Calculations on orthorhombic Al3ZnNi4(111) surface [Pmmm] (without spin polarization) with DFT-r2SCAN yield a work function Φ of 4.69 eV.

With DFT-r2SCAN, we obtain for orthorhombic AlNi2Gd2(001) surface [Immm] a work function Φ of 2.32 eV.